| formula | space group | theory | result |
|---|---|---|---|
| ZnIr3Rh4 | C2/m | r²SCAN | E_form -0.10 eV atom⁻¹ |
| Cu2AgKCl4 | I222 | r²SCAN+rVV10 shifted to the HSE06 gap | n (E ∥ a, λ = 589 nm) 1.92; refractive index along the b axis at 589 nm 1.88; refractive index n in the crystallographic c direction at λ = 589 nm 1.88 |